Simulation summary

## Ba2IrAgN [P4/mmm]
DFT (PBEsol) results
volume: 24.4 Å³/atom